Simulation summary

With HSE, we obtain for F-43m BeSe(110) on I-42d CuAlS2(110) a valence band discontinuity ΔE_v (positive if higher in BeSe) of -0.14 eV.
With r²SCAN+rVV10 with HSE06 band edges, we obtain for cubic ZnS(111)A deposited on hexagonal Si3N4(0001) a valence band discontinuity ΔE_v (positive if higher in ZnS) of -1.06 eV and a conduction band discontinuity ΔE_c (positive if higher in ZnS) of -3.45 eV.